DFT results

| crystal | symmetry | system | method | remark | result |
|---|---|---|---|---|---|
| Au2Ba5O8 | I4/mmm | oxygen-site vacancy | the study of a defect in DD-RSH-CAM (with r2SCAN+rVV10's lattice and size correction) | - | deepest defect level from the nearest band edge (DD-RSH-CAM) 2.02 eV; DD-RSH-CAM depth of the anion-vacancy donor level below the CBM 2.02 eV |
| Al2MgSe4 | R-3m | lithium replacing aluminum | the study of a defect in DD-RSH-CAM (with r2SCAN+rVV10's lattice and size correction) | - | deepest defect level from the nearest band edge (DD-RSH-CAM) 1.11 eV |
| monoclinic As2Se3 | P2_1/c | nitrogen at an interstitial site | the study of a defect in DD-RSH-CAM (with r2SCAN+rVV10's lattice and size correction) | - | deepest defect level from the nearest band edge (DD-RSH-CAM) 0.16 eV |
| Hg3O2Cl2 | P2_1/c | hydrogen at an interstitial site | a hydrogen-like model (on r2SCAN's band mass) | a hydrogen-like estimate | deepest defect level from the nearest band edge (DD-RSH-CAM) 0.02 eV; DD-RSH-CAM donor ionization energy of interstitial hydrogen (level below EC) 0.02 eV |
| ZrBa6O8 | Fm-3m | hafnium replacing barium | the study of a defect in DD-RSH-CAM (with r2SCAN's lattice and size correction) | - | deepest defect level from the nearest band edge (DD-RSH-CAM) 0.64 eV |
| GaAs | - | gallium interstitial | the study of a defect in DD-RSH-CAM (with r2SCAN's lattice and size correction) | - | deepest defect level from the nearest band edge (DD-RSH-CAM) 0.24 eV |
| In4As3P | Pmm2 | arsenic-on-indium antisite defect | the study of a defect in DD-RSH-CAM (with r2SCAN+rVV10's lattice and size correction) | - | deepest defect level from the nearest band edge (DD-RSH-CAM) 0.19 eV |
| GaN | - | copper at an interstitial site | the study of a defect in DD-RSH-CAM (in r2SCAN's lattice) | - | deepest defect level from the nearest band edge (DD-RSH-CAM) 0.71 eV |
| TbBr3 | P6_3/mmc | bromine-site vacancy | the study of a defect in DD-RSH-CAM (with r2SCAN+rVV10's lattice and size correction) | 4f levels left out | deepest defect level from the nearest band edge (DD-RSH-CAM) 0.58 eV; DD-RSH-CAM depth of the anion-vacancy donor level below the CBM 0.58 eV |
| PrSeBr | P2_1/c | selenium-site vacancy | the study of a defect in DD-RSH-CAM (with r2SCAN+rVV10's lattice and size correction) | 4f levels left out | deepest defect level from the nearest band edge (DD-RSH-CAM) 1.24 eV; DD-RSH-CAM depth of the anion-vacancy donor level below the CBM 0.76 eV |
| Ba3V2O8 | R-3m | O vacancy | the study of a defect in DD-RSH-CAM (on r2SCAN+rVV10's structures) | - | deepest defect level from the nearest band edge (DD-RSH-CAM) 3.40 eV; DD-RSH-CAM depth of the anion-vacancy donor level below the CBM 2.43 eV |
| Zn2SiO4 | Pbca | oxygen-site vacancy | the study of a defect in DD-RSH-CAM (with r2SCAN's lattice and size correction) | - | deepest defect level from the nearest band edge (DD-RSH-CAM) 2.36 eV; DD-RSH-CAM depth of the anion-vacancy donor level below the CBM 2.36 eV |
| beta-Ga2O3 | - | nickel at an interstitial site | the study of a defect in DD-RSH-CAM (with r2SCAN's lattice and size correction) | - | deepest defect level from the nearest band edge (DD-RSH-CAM) 1.47 eV |
| Hg3OCl4 | P213 | interstitial H | the study of a defect in DD-RSH-CAM (on r2SCAN's structures) | - | deepest defect level from the nearest band edge (DD-RSH-CAM) 0.07 eV; DD-RSH-CAM donor ionization energy of interstitial hydrogen (level below EC) 0.07 eV |
| Ge8Se7S | P-1 | manganese at an interstitial site | the study of a defect in DD-RSH-CAM (with r2SCAN+rVV10's lattice and size correction) | - | deepest defect level from the nearest band edge (DD-RSH-CAM) 0.20 eV |
| Ba2SnS4 | P21/c | S vacancy | the study of a defect in DD-RSH-CAM (with r2SCAN's lattice and size correction) | - | deepest defect level from the nearest band edge (DD-RSH-CAM) 1.76 eV; DD-RSH-CAM depth of the anion-vacancy donor level below the CBM 2.05 eV |
| Nb3LiO8 | P2_1/c | oxygen-site vacancy | the study of a defect in DD-RSH-CAM (with r2SCAN's lattice and size correction) | - | deepest defect level from the nearest band edge (DD-RSH-CAM) 1.34 eV; DD-RSH-CAM depth of the anion-vacancy donor level below the CBM 1.22 eV |
| Li4C3 | C2/m | lithium-on-carbon antisite defect | the study of a defect in DD-RSH-CAM (with r2SCAN's lattice and size correction) | - | deepest defect level from the nearest band edge (DD-RSH-CAM) 0.93 eV |